Computed values

| Crystal | Space group | System | Theory | Remark | Lowest resonant phonon-scattering frequency (sharp or broad, from the scattering phase shifts) [THz] |
|---|---|---|---|---|---|
| zincblende BP | F-43m, #216 | Al atom occupying a B lattice site, charge state q = 0 | PBEsol (partly with r2SCAN force constants) + T-matrix | not checked against measurements | 5.6 |